First-principles data

| Compound | System | Theory | Remark | Result |
|---|---|---|---|---|
| wet-etch step in which aqueous HF₂⁻ breaks the Si-N bond of the SiBN cluster model SiF₃-NHBH₂ | 3 additional explicit H₂O, etchant at 1 mol L⁻¹, associative reaction path | DLPNO-CCSD(T)/CBS//B3LYP-D4 plus ωB97M-V/SMD solvation | this method missed its lab check; ωB97M-V's Si-N barriers are far below those from measured etch rates | activation free energy at 25 °C (largest rise from the reactants or any earlier minimum) 47.9 kJ mol⁻¹; log10 of the reaction rate per bond in 1/s from the Eyring equation at 25 °C with 1 M etchant 4.4 |
| the aqueous oxidation of the Si-Si bond of SiH(OH)2-SiH3 (a cluster model of silicon) by H2O2 | 3 further explicit waters, etchant at 1 mol/L, a second alternative to the lowest path found, multistep oxidation | PBE0-D3(BJ)/SMD//B3LYP-D4 | this method missed its lab check | activation free energy at 25 °C (largest rise from the reactants or any earlier minimum) 81.7 kJ mol⁻¹ |
| aqueous-phase Si–N bond breaking by H₃PO₄ in silicon nitride modeled by the Si(NH₂)₂(OH)-NHSiH₃ cluster | 3 additional explicit H₂O, etchant at 1 mol L⁻¹, associative reaction path | ωB97M-V/SMD//B3LYP-D4 | this method missed its lab check; probably overstates the barrier, as another protonated group would leave first; ωB97M-V's Si-N barriers are far below those from measured etch rates | activation free energy at 25 °C (largest rise from the reactants or any earlier minimum) 55.2 kJ mol⁻¹ |
| cleavage of the Si–Si bond in the Si cluster model Si(OH)₃-SiH₂SiH₃ by aqueous HF₂⁻ | 3 additional explicit H₂O, etchant at 1 mol L⁻¹, associative reaction path | PBE0-D3(BJ)/SMD//B3LYP-D4 | this method missed its lab check | activation free energy at 25 °C (largest rise from the reactants or any earlier minimum) 55.4 kJ mol⁻¹; log10 of the reaction rate per bond in 1/s from the Eyring equation at 25 °C with 1 M etchant 3.1 |
| the aqueous cleavage of the Ge-O bond of Ge(OH)3-OGe(OH)3 (a cluster model of GeO2) by F⁻ | 6 further explicit waters, etchant at 1 mol/L, an alternative to the lowest path found, associative path | r2SCAN-D4/SMD//B3LYP-D4 | this method missed its lab check | activation free energy at 25 °C (largest rise from the reactants or any earlier minimum) 52.2 kJ mol⁻¹ |
| wet-etch step in which HF in water breaks the Sc-N bond of the ScN cluster model Sc(OH)F(H₂O)-NHSc(OH)₂(H₂O) | 3 additional explicit water molecules, 1 M etchant, pathway in which the metal first binds the incoming group | ωB97M-V/SMD//B3LYP-D4 | this method missed its lab check; the metal has fewer neighbors than in many solids, so may react far more easily than its film; the metal may hold too few waters; ωB97M-V's barriers on metals are below measured ones; forms with a further bridge, which can be much lower, were left out | activation free energy at 25 °C (largest rise from the reactants or any earlier minimum) 41.9 kJ mol⁻¹; log10 of the reaction rate per bond in 1/s from the Eyring equation at 25 °C with 1 M etchant 5.4 |
| hydrolysis of Si(OSiH₃)₃–OH (a cluster mimicking SiO₂) at the Si–O bond promoted by NH₃(aq) | 3 added explicit waters, c(etchant) = 1 mol/L, associative path instead of the lowest path located | PBE0-D3(BJ)/SMD//B3LYP-D4 | this method missed its lab check | activation free energy at 25 °C (largest rise from the reactants or any earlier minimum) 67.7 kJ mol⁻¹ |
| aqueous cleavage of the Si-Sb bond of Si(OH)3-SbH2 (a cluster model of antimony-doped silicon) by HF | 3 added explicit waters, c(etchant) = 1 mol/L, associative path instead of the lowest path located | LC-ωPBE-D3(BJ)/SMD//B3LYP-D4 | this method missed its lab check | activation free energy at 25 °C (largest rise from the reactants or any earlier minimum) 62.2 kJ mol⁻¹ |
| aqueous cleavage of the Ti-N bond of Ti(NH2)3-NHTi(NH2)3 (a cluster model of a nitrogen-rich nitride of Ti) by HO2⁻ (keeping its O-O bond) | 3 addl. explicit H2O, 1 M etchant, alt. path (not lowest found), ligand association at the metal first | ωB97M-V/SMD//B3LYP-D4 | this method missed its lab check; the metal has fewer neighbors than in many solids, so may react far more easily than its film; the metal may hold too few waters; ωB97M-V's barriers on metals are below measured ones; forms with a further bridge, which can be much lower, were left out | activation free energy at 25 °C (largest rise from the reactants or any earlier minimum) 45.9 kJ mol⁻¹ |
| the aqueous cleavage of the B-O bond of B(OH)2-OSi(OH)3 (a cluster model of borosilicate glass) by acid hydrolysis with H3O⁺ | 6 further explicit waters, etchant at 1 mol/L, an alternative to the lowest path found, associative path | ωB97M-V/C-PCM//B3LYP-D4 | this method missed its lab check; probably too high, as the hydronium must stay beside the bond | activation free energy at 25 °C (largest rise from the reactants or any earlier minimum) 64.5 kJ mol⁻¹ |
| H₂O₂/HCl oxidation of the Ge-Ge bond in GeH(GeH₃)(OH)-GeH₃, a cluster model of germanium, in water | 1 mol dm⁻³ preassociated etchant, 3 further water molecules treated explicitly, oxidation in more than one elementary step | r2SCAN-D4/SMD//B3LYP-D4 | this method missed its lab check; ωB97M-V's barriers for Ge and SiGe are far above those from measured etch rates | activation free energy at 25 °C (largest rise from the reactants or any earlier minimum) 87.2 kJ mol⁻¹; log10 of the pseudo-first-order Eyring rate constant per bond in s⁻¹ at 25 °C and 1 mol/L preassociated etchant -2.5 |
| aqueous cleavage of the Si-C bond of Si(OH)₃-C₆H₅ (a cluster model of a low-k film, as made or after a plasma) by F⁻ | 3 additional explicit H₂O, etchant at 1 mol L⁻¹, associative reaction path | LC-ωPBE-D3(BJ)/SMD//B3LYP-D4 | this method missed its lab check | activation free energy at 25 °C (largest rise from the reactants or any earlier minimum) 150.2 kJ mol⁻¹; log10 of the reaction rate per bond in 1/s from the Eyring equation at 25 °C with 1 M etchant -13.5 |
| aqueous-phase oxidation of SiHF-Si at its Si-Si bond (edge site, H-passivated Si10 cluster, (100) model) by H₂O₂ with HF | 1 mol dm⁻³ preassociated etchant, 3 further water molecules treated explicitly, oxidation in more than one elementary step | ωB97M-V/SMD//B3LYP-D4 | this method missed its lab check | activation free energy at 25 °C (largest rise from the reactants or any earlier minimum) 69.7 kJ mol⁻¹; log10 of the pseudo-first-order Eyring rate constant per bond in s⁻¹ at 25 °C and 1 mol/L preassociated etchant 0.6 |
| the aqueous cleavage of the Zr-O bond of Zr(OH)3-OZr(OH)3 (a cluster model of ZrO2) by HF2⁻ | 4 further explicit waters, etchant at 1 mol/L, a path on which the metal first binds the new group | ωB97M-V/SMD//B3LYP-D4 | this method missed its lab check; the metal has fewer neighbors than in many solids, so may react far more easily than its film; the metal may hold too few waters; ωB97M-V's barriers on metals are below measured ones; forms with a further bridge, which can be much lower, were left out | activation free energy at 25 °C (largest rise from the reactants or any earlier minimum) 57.6 kJ mol⁻¹; log10 of the reaction rate per bond in 1/s from the Eyring equation at 25 °C with 1 M etchant 2.7 |
| aqueous cleavage of the Si-Si bond of SiH(OH)-Si on an edge of a ten-atom silicon cage capped with H, as on a (100) face (a cluster model of silicon), by water (helped by NH₃) | with 3 extra water molecules treated explicitly, 1 mol L⁻¹ etchant, direct pathway involving no adduct | LC-ωPBE-D3(BJ)/SMD//B3LYP-D4 | this method missed its lab check | activation free energy at 25 °C (largest rise from the reactants or any earlier minimum) 50.5 kJ mol⁻¹; log10 of the reaction rate per bond in 1/s from the Eyring equation at 25 °C with 1 M etchant 3.9 |
| aqueous reaction of HF with the Si model cluster SiH₃-SiH₃ that cleaves its Si–Si bond | 6 added explicit waters, c(etchant) = 1 mol/L, associative path instead of the lowest path located | PBE0-D3(BJ)/SMD//B3LYP-D4 | this method missed its lab check; rough, as a constrained structure stands in for a saddle | activation free energy at 25 °C (largest rise from the reactants or any earlier minimum) 118.3 kJ mol⁻¹ |
| aqueous cleavage of the Si-O bond of Si(OSiH3)3-OH (a cluster model of SiO2) by OH⁻ with N(CH3)4⁺ | 3 extra explicit H2O, [preassociated etchant] = 1 M, associative mechanism | LC-ωPBE-D3(BJ)/SMD//B3LYP-D4 | this method missed its lab check | activation free energy at 25 °C (largest rise from the reactants or any earlier minimum) 67.9 kJ mol⁻¹; log10 of the pseudo-first-order Eyring rate constant per bond in s⁻¹ at 25 °C and 1 mol/L preassociated etchant 0.9 |
| wet-etch step in which aqueous F⁻ breaks the Ga-O bond of the Ga₂O₃ cluster model Ga(OH)₂(H₂O)-OGa(OH)₂(H₂O) | 3 additional explicit water molecules, 1 M etchant, pathway in which the metal first binds the incoming group | ωB97M-V/C-PCM//B3LYP-D4 | this method missed its lab check; the metal has fewer neighbors than in many solids, so may react far more easily than its film; the metal may hold too few waters; ωB97M-V's barriers on metals are below measured ones; forms with a further bridge, which can be much lower, were left out | activation free energy at 25 °C (largest rise from the reactants or any earlier minimum) 21.6 kJ mol⁻¹; log10 of the reaction rate per bond in 1/s from the Eyring equation at 25 °C with 1 M etchant 9.0 |
| SiGe oxide etching by acid hydrolysis with H₃O⁺(aq) (cluster Ge(OH)₃-OSiH₃, Ge-O bond broken) | with 1 more explicit water and 1 M etchant, adduct-forming associative path | PBE0-D3(BJ)/SMD//B3LYP-D4 | this method missed its lab check; with so few waters the barrier may be far off | activation free energy at 25 °C (largest rise from the reactants or any earlier minimum) 62.6 kJ mol⁻¹; log10 of the reaction rate per bond in 1/s from the Eyring equation at 25 °C with 1 M etchant 1.8 |
| the aqueous cleavage of the Ge-Se bond of GeH2(OH)-SeGeH3 (a cluster model of GeSe) by H3PO4 | 3 further explicit waters, etchant at 1 mol/L, direct path with no adduct | ωB97M-V/C-PCM//B3LYP-D4 | this method missed its lab check; rough, as its top isn't a saddle | activation free energy at 25 °C (largest rise from the reactants or any earlier minimum) 83.3 kJ mol⁻¹; log10 of the reaction rate per bond in 1/s from the Eyring equation at 25 °C with 1 M etchant -1.8 |
| the aqueous cleavage of the Zn-O bond of Zn(OH)(H2O)2-OSn(OH)3 (a cluster model of an oxide of In, Ga, Zn or Sn, such as IGZO or ITO) by water | 3 further explicit waters, in pure water, hydrolysis | ωB97M-V/SMD//B3LYP-D4 | this method missed its lab check; the metal has fewer neighbors than in many solids, so may react far more easily than its film; the metal may hold too few waters; ωB97M-V's barriers on metals are below measured ones; forms with a further bridge, which can be much lower, were left out | activation free energy at 25 °C (largest rise from the reactants or any earlier minimum) 32.7 kJ mol⁻¹; log10 of the Eyring rate constant per bond (s⁻¹) in pure water at 25 °C 7.1 |
| wet-etch step in which HF in water breaks the Si-O bond of the SiO₂ cluster model Si(OH)₂F-OSiH₃ | 2 additional explicit H₂O, etchant at 1 mol L⁻¹, associative reaction path | PBE0-D3(BJ)/SMD//B3LYP-D4 | this method missed its lab check | activation free energy at 25 °C (largest rise from the reactants or any earlier minimum) 48.3 kJ mol⁻¹; log10 of the reaction rate per bond in 1/s from the Eyring equation at 25 °C with 1 M etchant 4.3 |
| wet-etch step in which aqueous H₂PO₄⁻ breaks the Si-O bond of the SiO₂ cluster model Si(OSiH₃)₂(OH)-OH | 3 added explicit waters, c(etchant) = 1 mol/L, associative path instead of the lowest path located | LC-ωPBE-D3(BJ)/SMD//B3LYP-D4 | this method missed its lab check | activation free energy at 25 °C (largest rise from the reactants or any earlier minimum) 48.9 kJ mol⁻¹ |
| SiF₃-OAl(OH)₃⁻ Si-O bond cleaved by OH⁻ in water (cluster model of Al silicate) | 3 added explicit waters, c(etchant) = 1 mol/L, associative path instead of the lowest path located | ωB97M-V/SMD//B3LYP-D4 | this method missed its lab check; continuum solvation is poor at so high a charge; the metal has fewer neighbors than in many solids, so may react far more easily than its film; the metal may hold too few waters; forms with a further bridge, which can be much lower, were left out | activation free energy at 25 °C (largest rise from the reactants or any earlier minimum) 66.5 kJ mol⁻¹ |